DFT results

GdBiO₄ in C2/c, No. 15 (T/K = 300) was studied in DFT (r2SCAN), where its median free path (heat carriers) equals 27 nm, its median speed (heat carriers) equals 2.4 km/s and its median lifetime (heat carriers) equals 10 ps. Within DFT (r2SCAN), Tb₄N₂Se₃ in C2/m, No. 12 (T/K = 600) is found to have a median free path (heat carriers) of 16 nm, a median speed (heat carriers) of 2.1 km/s and a median lifetime (heat carriers) of 7.3 ps. Within r2SCAN+rVV10, ZnMnIn4S8 in Cm (at 600 K) is found to have a median free path (heat carriers) of 21 nm, a median speed (heat carriers) of 2.1 km/s and a median lifetime (heat carriers) of 9.4 ps. Ca₅GeBr₁₂ in C2/m, No. 12 (T/K = 300) was studied in r2SCAN+rVV10, where its median free path (heat carriers) equals 15 nm, its median speed (heat carriers) equals 1.7 km/s and its median lifetime (heat carriers) equals 8.4 ps.